Computed values

Task: estimate the LAK + Landauer transport result for the magnesium-containing Σ = 3 (112)[1-10] symmetrical tilt boundary in face-centred cubic Rh (substituting for Rh, 2.83 solute atoms per nm²) (remark: the same calculation in r2SCAN missed its lab check on pure metals' clean boundaries; may not be converged).
Answer: impurity-induced excess boundary resistance (resistance × area) 0.115 fΩ m², Sharvin-corrected specific resistance 0.463 fΩ m², mean electron reflection probability 51.9 % and Landauer conductance per unit area 1.122 ×10¹⁵ S/m²

Task: estimate the r2SCAN + Landauer transport result for Cl at the Σ5(001) twist GB in fcc Ir (substituting for Ir, 1.35 solute atoms per nm²) (remark: this method missed its lab check on pure metals' clean boundaries; may not be converged).
Answer: impurity-induced excess boundary resistance (resistance × area) 0.063 fΩ m², Sharvin-corrected specific resistance 0.667 fΩ m², mean electron reflection probability 57.5 % and Landauer conductance per unit area 0.8620 ×10¹⁵ S/m²

Task: estimate the r2SCAN + Landauer transport result for Sn at the (11-23)[1-100] symmetric tilt grain boundary in hcp Ru (substituting for Ru, 1.21 solute atoms per nm²) (remark: this method missed its lab check on pure metals' clean boundaries; may not be converged).
Answer: impurity-induced excess boundary resistance (resistance × area) 0.001 fΩ m², Sharvin-corrected specific resistance 0.651 fΩ m², mean electron reflection probability 53.1 % and Landauer conductance per unit area 0.8167 ×10¹⁵ S/m²

Task: estimate the r2SCAN + Landauer transport result for Mn substituting for Ti at the (101) twin boundary in C54 TiSi2 (2.49 solute atoms per nm², with a the shortest axis and c the longest) (remark: this method missed its lab check on pure metals' clean boundaries; what a magnetic solute adds depends strongly on the functional; the functionals differ on the solute's moment; may not be converged).
Answer: impurity-induced excess boundary resistance (resistance × area) 1.21 fΩ m², Sharvin-corrected specific resistance 2.20 fΩ m², mean electron reflection probability 58.6 % and Landauer conductance per unit area 0.2667 ×10¹⁵ S/m²

Task: estimate the LAK + Landauer transport result for H at the Σ5 (310)[001] symmetric tilt grain boundary in bcc W (interstitial, 6.3 solute atoms per nm²) (remark: the same calculation in r2SCAN missed its lab check on pure metals' clean boundaries; the functionals differ widely on the added resistance; may not be converged).
Answer: impurity-induced excess boundary resistance (resistance × area) 0 fΩ m², Sharvin-corrected specific resistance 1.28 fΩ m², mean electron reflection probability 49.5 % and Landauer conductance per unit area 0.3867 ×10¹⁵ S/m²

Q: What does r2SCAN + Landauer transport give for manganese at the Σ19 (331)[1-10] symmetric tilt grain boundary in fcc copper (substituting for Cu, 0.9 solute atoms per nm²) (remark: this method missed its lab check on pure metals' clean boundaries; the functionals differ widely on the added resistance; what a magnetic solute adds depends strongly on the functional; may not be converged)?
A: The impurity-induced excess boundary resistance (resistance × area) is 0.020 fΩ m², the Sharvin-corrected specific resistance is 0.274 fΩ m², the mean electron reflection probability is 24.1 % and the Landauer conductance per unit area is 0.8780 ×10¹⁵ S/m².